| compound | space group | case | theory | valence band maximum below the vacuum level [eV] |
|---|---|---|---|---|
| ThTe₂I₂ | C2/m, #12 | freestanding sheet, 3 layers | r2SCAN+D3(BJ) | 5.62 |
| BN | - | (110)-oriented film, about 9 Å thick | HSE06@PBE | 7.58 |